Simulation summary

Within r2SCAN, BiAlO3 (Pmc21) is found to have a n(O 2p) per atom summed over filled states of 5.1 and an occupied O 2p band center relative to the valence band maximum of -2.73 eV.